crystal, case, method, remark, initial-state O 1s core-level binding energy shift relative to the O average in the defect-free film [eV], "initial-state contribution to the O 1s binding energy shift, referenced to the same atom with no defect present [eV]"
amorphous InGaZnO4 with a low mass density of 5.24 g cm⁻³, "O atom (bonded to 2 In and 2 Zn; 3.82 Å from the defect) at interstitial H (charge -1; as H on metal; nearest metals Ga at 1.6 Å, Ga at 1.8 Å, Ga at 2.6 Å, Zn at 2.7 Å and Zn at 3.4 Å)", r2SCAN meta-GGA, "not checked against measurements; a learned potential made the glass; usually not the lowest form at this charge; without the cell's charged background, about 0.2 eV higher per unit of positive charge; with the core hole its sign may differ", 0.17, -0.14